Simulation summary

NaCl-type MgO–BeO superlattice with (111) orientation, alternating layers 2 and 1 cation planes thick, mechanically free by DFT (LDA) (remark: not checked against measurements; the rock-salt cell is probably only metastable; the rock-salt cell is far from its ideal form) -> total energy referenced to 0.667 NaCl-type MgO plus 0.333 wurtzite-type BeO 367.9 meV per formula unit